Calculated properties

HSE06 gives a Zr atom (bonded to 6 O at 1.95 to 2.49 Å; 0.8 Å into the amorphous SiO2 from the SiO2/ZrO2 interface nearest the channel's lower face) in a stack of Si(001)/SiO$_{2}$/ZrO$_{2}$ stack (remark: one small model of the interface) an intrinsic-atomic-orbital (IAO) charge of Zr (ground state) of 1.70 e.
PBE0-D3(BJ)//ωB97X-D3(BJ) predicts that the reactant-side complex in the vapor-phase MoOF$_{4}$ + Si(OH)(CH$_{3}$)(OSiH$_{3}$)$_{2}$ reaction producing Mo(OSi(CH$_{3}$)(OSiH$_{3}$)$_{2}$)(OH)F$_{4}$ (singlet; second reactant: a molecular model of a silanol beside a methyl; surface modeled: a low-k organosilicate) (remark: not checked against measurements) has an enthalpy at 298 K relative to the separated reactants of -71.4 kJ/mol.
TASK on r2SCAN geometries predicts that ZnO:Lu (P63mc, [Lu] = 1.2×10²¹ cm⁻³, 2.78% of Zn sites) (periodic dopants in the neutral charge state, lattice vectors of the r2SCAN-relaxed undoped host, spin-orbit effects omitted) (remark: not checked against measurements) has a band velocity relative to the undoped band's (corrected for the array's band folding, at the Fermi surface) of 1, a spectral weight kept by the unfolded band (at the Fermi surface) of 98 %, a share of the band on Lu (at the Fermi surface) of 1.3 % and a share of the band on the replaced atom before doping (at the Fermi surface) of 1.2 %.
a collision-limit estimate on ωB97M-V//PBE0-D3(BJ) predicts that the gas-phase reaction CuCp(NH3) → CuCp + NH3 (remark: not checked against measurements) has a log10 of an upper bound on the high-pressure rate constant in s⁻¹ (200 °C) of 0.4, a log10 of an upper bound on the high-pressure rate constant in s⁻¹ (300 °C) of 3.1 and a log10 of an upper bound on the high-pressure rate constant in s⁻¹ (400 °C) of 5.0.
harmonic transition-state theory on optB88-vdW//rev-vdW-DF2 predicts that SiF$_{2}$* → SiF* + F* on Co/Si-terminated CoSi(100) (remark: the same calculation in rev-vdW-DF2 missed its lab check on barriers) has a log10 of the forward rate constant in s⁻¹ (200 °C) of 3.5, a log10 of the forward rate constant in s⁻¹ (300 °C) of 5.0, a log10 of the forward rate constant in s⁻¹ (400 °C) of 6.0, a log10 of the backward rate constant in s⁻¹ (300 °C, per site at unit coverages) of 11.0 and a log10 of the reaction probability per collision from the gas (300 °C) of 0.0.
B2GP-PLYP-D3(BJ)//ωB97X-D3(BJ) predicts that the gas-phase dissociative electron attachment e⁻ + CH2tBu → CH3C(CH)(CH3)2⁻ + H (parent molecule: neopentyl radical) (remark: not checked against measurements) has a thermochemical threshold energy at 0 K of 3.97 eV.
r2SCAN+rVV10//rev-vdW-DF2 gives the molybdenum film growth reaction MoI$_{4}$(g) + 4 SiH(CH$_{3}$)$_{3}$(g) → Mo(s) + 4 SiI(CH$_{3}$)$_{3}$(g) + 2 H$_{2}$(g) (remark: this method missed its lab check, putting depositions too far uphill) an electronic reaction energy of -2.42 eV, a reaction free energy with each gas at 1 bar (200 °C) of -2.76 eV, a reaction free energy with each gas at 1 bar (300 °C) of -2.82 eV and a reaction free energy with each gas at 1 bar (400 °C) of -2.89 eV.
rev-vdW-DF2 predicts that the (112) facet of tetragonal MoSi$_{2}$, Si-terminated, with adsorbed CH$_{3}$O (1.24 nm² surface supercell) (remark: not checked against measurements; the surface itself rearranges; at best metastable in rev-vdW-DF2; may be far too high, as forms that rebuild the surface were set aside) has a mean formation energy per adsorbate (12.1 per nm², against CH4(g), H2O(g) and H2(g)) of 0.70 eV.
PBE0-D3(BJ) gives gaseous ZrI4 a Zr-I distance (centre to ligand) of 2.676 Å, an intrinsic atomic orbital charge on the central Zr of 0.84 e and a Bader charge on the central Zr of 1.98 e.
r2SCAN+rVV10 gives N on Se's site beside a vacancy of Se across the layer in free-standing monolayer 2H-MoSe2 a most stable charge with Fermi level in mid gap of 0.00 e.
ωB97M(2)//PBE0-D3(BJ) gives the gas-phase reaction AlH2(iBu) → AlH + isobutane (remark: not checked against measurements) an activation enthalpy at 298 K (one step) of 307.7 kJ/mol.
scalar-relativistic r2SCAN gives an isolated pair of neutral He and Ir atoms (lowest electronic state found, spin-unrestricted) an expectation value of S² (0.1 Å apart) of 0.75, an expectation value of S² (0.125 Å apart) of 0.75, an expectation value of S² (0.15 Å apart) of 0.75, an expectation value of S² (0.2 Å apart) of 0.75, an expectation value of S² (0.25 Å apart) of 0.75 and an expectation value of S² (0.3 Å apart) of 0.75.
rev-vdW-DF2 predicts that the θ-CuAl$_{2}$(001) slab with one O atom substituted at the Cu site 1.0 Å below its Al-terminated surface (O does not stay on-site when relaxed) (remark: this method missed its lab check on pure metals; reference state: metastable, as the impurity lies lower away from the site) has a segregation energy (from the like site 3.5 Å deep, negative if this site is favored) of -1.24 eV.
r2SCAN-D4//ωB97X-D3(BJ) gives the loss of H⁻ from H$_{2}$SO$_{4}$ on gas-phase electron attachment to leave neutral HOSO$_{3}$ (parent molecule: sulfuric acid) (remark: not checked against measurements) a thermochemical threshold energy at 0 K of 3.56 eV.
PBE0-D3(BJ) gives gaseous MoO2HCl a Mo-O distance (centre to ligand) of 1.662 Å, a Mo-H distance (centre to ligand) of 1.708 Å, a Mo-Cl distance (centre to ligand) of 2.247 Å, an intrinsic atomic orbital charge on the central Mo of 1.51 e and a Bader charge on the central Mo of 2.37 e.
r2SCAN gives a N–H defect pair (N$_{i}$–H$_{i}$) in monoclinic HfO$_{2}$ (P2$_{1}$/c) (charge state 0) a Bader charge of O (one atom 2.6 Å from the defect's centre) of -1.35 e, a Bader charge of Hf (one atom 2.7 Å from the defect's centre) of 2.64 e, a Bader charge of O (mean over 2 atoms 2.8 Å from the defect's centre) of -1.33 e, a Bader charge of Hf (mean over 2 atoms 2.9 Å from the defect's centre) of 2.65 e, a Bader charge of O (one atom 2.9 Å from the defect's centre) of -1.29 e and a Bader charge of Hf (one atom 3.0 Å from the defect's centre) of 2.63 e.
detailed balance with unit sticking on RPBE//rev-vdW-DF2 predicts that CH$_{2}$CO_ads on ruthenium (10$\bar{1}$5) (remark: the same calculation in rev-vdW-DF2 missed its lab check on binding energies) has a log10 of the desorption rate constant in s⁻¹ (200 °C) of 5.3, a log10 of the desorption rate constant in s⁻¹ (300 °C) of 7.5 and a log10 of the desorption rate constant in s⁻¹ (400 °C) of 9.0.
r2SCAN gives zb-GaN:Lu with Lu on 16.7% of cation sites (cell and ions relaxed to zero stress, single Ga$_{40}$Lu$_{8}$N$_{48}$ SQS cell) (remark: not checked against measurements) an energy relative to the wurtzite phase of 39.5 meV per formula unit.
r2SCAN+rVV10 gives a single Mo atom adsorbed at the B step edge (triangular microfacet) of Au(111) (remark: the adatom is metastable, as it's lower once it enters or rearranges the surface) a distance to the nearest Au atom (at the step's foot) of 2.69 Å, a Bader charge (at the step's foot) of 0.83 e and a magnitude of its Hirshfeld spin moment (at the step's foot) of 3.69 μB.
PBE0-D3(BJ)//ωB97X-D3(BJ) gives the exchange reaction RhF$_{6}$(g) + SiH$_{2}$Cl$_{2}$(g) → RhHF$_{5}$(g) + SiHCl$_{2}$F(g) (remark: not checked against measurements; a species has a lower, rearranged form) a reaction enthalpy at 298 K of -194.2 kJ/mol.
transition-state theory on rev-vdW-DF2//r2SCAN+rVV10 predicts that MoCl5 adsorbed on a full inhibitor layer of bis(dimethylamino)dimethylsilane (bound by SiMe2(NMe2)2 + H* → SiC4H12N* + C2H7N; 0.7 per nm²) on SiOCH model surface of methylated a-SiO$_{2}$ (2.8 Si-CH$_{3}$/nm², 1.4 OH/nm²) (10 Pa gas pressure, 1.45 nm² cell) (remark: not checked against measurements; one patch of a glass that a learned potential made; the adsorbed precursor is ionized, so this holds only at about one per cell; the slab may have a lower form; with estimated vibrations) has a log10 of the equilibrium fractional coverage by the intact molecule, ignoring reactions (400 °C) of -7.9.
r2SCAN with spin–orbit coupling predicts that L21 Cu$_{2}$HfAl (remark: not checked against measurements) has a squared Drude plasma energy of 33.8 eV².
PBE0-D3(BJ) predicts that the gas-phase reaction Zr(OMe)4(thf) → Zr(OMe)4 + THF (thf: tetrahydrofuran) has a Zr-O distance to the leaving ligand in the reactant of 2.436 Å, a total Wiberg-Mayer bond order to the leaving ligand of 0.20, a relaxed force constant of the bond that breaks of 44 N/m, a Bader charge on the leaving ligand in the reactant of 0.03 e and an electronic dissociation energy to unrelaxed fragments of 84 kJ/mol.
HSE06 on r2SCAN geometries predicts that the (111) coherent twin boundary in BN (F$\bar{4}$3m) (rotation-type twin, biaxially compressed by 2% in the fault plane, boundary-to-boundary separation 36 Å) (remark: not checked against measurements; a shift away from the gap comes only from the repetition) has a calculated band gap narrowing of -0.048 eV, a valence band edge relative to the perfect crystal's of 0.014 eV and a conduction band edge relative to the perfect crystal's of 0.062 eV.